Computed values

Boltzmann equation in the hybrid HSE06, with Be's mass set to 87.6 run on orthorhombic Be5Si2N6 [C222], temperature: 300, mass of: Be, mass: 87.6 finished: κ_C/(κ_P + κ_C) at T = 300 K (phonon BTE, HSE06, mass substitution on one element) = 0.40 %, four-phonon scattering fraction for heat-carrying phonons at 300 K (BTE, HSE06, one element's mass changed) = 3.2 %, median mean free path for heat conduction at 300 K from the phonon Boltzmann equation with HSE06 and a modified mass for one element = 297.9 nm, κ_lat(300 K) along the a axis from the BTE with HSE06 force constants and mass substitution on one element = 49.38 W/(m K), HSE06 phonon thermal conductivity in the b direction at 300 K from Boltzmann transport theory with one element's mass artificially altered = 45.71 W/(m K), κ_ph parallel to c at 300 K from the Peierls–Boltzmann equation at the HSE06 level, with one element assigned a different mass = 50.24 W/(m K)
Boltzmann equation in the hybrid HSE06, with Ge's mass set to 28.1 run on orthorhombic SnGe2N2 [Cmc2_1], temperature: 300, mass of: Ge, mass: 28.1 finished: κ_C/(κ_P + κ_C) at T = 300 K (phonon BTE, HSE06, mass substitution on one element) = 0.00 %, four-phonon scattering fraction for heat-carrying phonons at 300 K (BTE, HSE06, one element's mass changed) = 5.0 %, median mean free path for heat conduction at 300 K from the phonon Boltzmann equation with HSE06 and a modified mass for one element = 312.5 nm, κ_lat(300 K) along the a axis from the BTE with HSE06 force constants and mass substitution on one element = 22.23 W/(m K), HSE06 phonon thermal conductivity in the b direction at 300 K from Boltzmann transport theory with one element's mass artificially altered = 25.64 W/(m K), κ_ph parallel to c at 300 K from the Peierls–Boltzmann equation at the HSE06 level, with one element assigned a different mass = 37.89 W/(m K)
Boltzmann equation in the hybrid HSE06, with Au's mass set to 20 run on Ba5Au(PO4)3 [P63/m], temperature: 300, mass of: Au, mass: 20.0 finished: κ_C/(κ_P + κ_C) at T = 300 K (phonon BTE, HSE06, mass substitution on one element) = 41.66 %, four-phonon scattering fraction for heat-carrying phonons at 300 K (BTE, HSE06, one element's mass changed) = 17.2 %, median mean free path for heat conduction at 300 K from the phonon Boltzmann equation with HSE06 and a modified mass for one element = 16.1 nm, κ_lat(300 K) along the a axis from the BTE with HSE06 force constants and mass substitution on one element = 0.75 W/(m K), HSE06 phonon thermal conductivity in the b direction at 300 K from Boltzmann transport theory with one element's mass artificially altered = 0.75 W/(m K), κ_ph parallel to c at 300 K from the Peierls–Boltzmann equation at the HSE06 level, with one element assigned a different mass = 0.88 W/(m K)
Boltzmann equation in the hybrid HSE06, with P's mass set to 10.8 run on rhombohedral boron subphosphide (B6P) [R-3m], temperature: 300, grain: 2, mass of: P, mass: 10.8 finished: κ_C/(κ_P + κ_C) at T = 300 K (phonon BTE, HSE06, mass substitution on one element) = 0.16 %, four-phonon scattering fraction for heat-carrying phonons at 300 K (BTE, HSE06, one element's mass changed) = 0.70 %, median mean free path for heat conduction at 300 K from the phonon Boltzmann equation with HSE06 and a modified mass for one element = 651.4 nm, κ_lat(300 K) along the a axis from the BTE with HSE06 force constants and mass substitution on one element = 222.83 W/(m K), HSE06 phonon thermal conductivity in the b direction at 300 K from Boltzmann transport theory with one element's mass artificially altered = 222.83 W/(m K), κ_ph parallel to c at 300 K from the Peierls–Boltzmann equation at the HSE06 level, with one element assigned a different mass = 219.49 W/(m K)
Boltzmann equation in the hybrid HSE06, with Ca's mass set to 87.6 run on orthorhombic PtCaO3 [Cmcm], temperature: 300, mass of: Ca, mass: 87.6 finished: κ_C/(κ_P + κ_C) at T = 300 K (phonon BTE, HSE06, mass substitution on one element) = 0.71 %, four-phonon scattering fraction for heat-carrying phonons at 300 K (BTE, HSE06, one element's mass changed) = 6.7 %, median mean free path for heat conduction at 300 K from the phonon Boltzmann equation with HSE06 and a modified mass for one element = 38.7 nm, κ_lat(300 K) along the a axis from the BTE with HSE06 force constants and mass substitution on one element = 43.00 W/(m K), HSE06 phonon thermal conductivity in the b direction at 300 K from Boltzmann transport theory with one element's mass artificially altered = 10.66 W/(m K), κ_ph parallel to c at 300 K from the Peierls–Boltzmann equation at the HSE06 level, with one element assigned a different mass = 20.58 W/(m K)
Boltzmann equation in the hybrid HSE06, with O's mass set to 4 run on cubic barium stannate [Pm-3m], temperature: 300, grain: 20, mass of: O, mass: 4.0 finished: κ_C/(κ_P + κ_C) at T = 300 K (phonon BTE, HSE06, mass substitution on one element) = 3.18 %, four-phonon scattering fraction for heat-carrying phonons at 300 K (BTE, HSE06, one element's mass changed) = 9.6 %, median mean free path for heat conduction at 300 K from the phonon Boltzmann equation with HSE06 and a modified mass for one element = 17.3 nm, κ_lat(300 K) along the a axis from the BTE with HSE06 force constants and mass substitution on one element = 12.82 W/(m K), HSE06 phonon thermal conductivity in the b direction at 300 K from Boltzmann transport theory with one element's mass artificially altered = 12.82 W/(m K), κ_ph parallel to c at 300 K from the Peierls–Boltzmann equation at the HSE06 level, with one element assigned a different mass = 12.82 W/(m K)
Boltzmann equation in the hybrid HSE06, with O's mass set to 4 run on 3R-copper gallium oxide, temperature: 300, mass of: O, mass: 4.0 finished: κ_C/(κ_P + κ_C) at T = 300 K (phonon BTE, HSE06, mass substitution on one element) = 0.22 %, four-phonon scattering fraction for heat-carrying phonons at 300 K (BTE, HSE06, one element's mass changed) = 10.6 %, median mean free path for heat conduction at 300 K from the phonon Boltzmann equation with HSE06 and a modified mass for one element = 146.1 nm, κ_lat(300 K) along the a axis from the BTE with HSE06 force constants and mass substitution on one element = 36.74 W/(m K), HSE06 phonon thermal conductivity in the b direction at 300 K from Boltzmann transport theory with one element's mass artificially altered = 36.74 W/(m K), κ_ph parallel to c at 300 K from the Peierls–Boltzmann equation at the HSE06 level, with one element assigned a different mass = 73.47 W/(m K)
Boltzmann equation in the hybrid HSE06, with Si's mass set to 72.6 run on orthorhombic ordered Ge0.5Si0.5O2 [Cmmm], temperature: 300, mass of: Si, mass: 72.6 finished: κ_C/(κ_P + κ_C) at T = 300 K (phonon BTE, HSE06, mass substitution on one element) = 0.58 %, four-phonon scattering fraction for heat-carrying phonons at 300 K (BTE, HSE06, one element's mass changed) = 2.2 %, median mean free path for heat conduction at 300 K from the phonon Boltzmann equation with HSE06 and a modified mass for one element = 74.8 nm, κ_lat(300 K) along the a axis from the BTE with HSE06 force constants and mass substitution on one element = 39.05 W/(m K), HSE06 phonon thermal conductivity in the b direction at 300 K from Boltzmann transport theory with one element's mass artificially altered = 46.78 W/(m K), κ_ph parallel to c at 300 K from the Peierls–Boltzmann equation at the HSE06 level, with one element assigned a different mass = 66.86 W/(m K)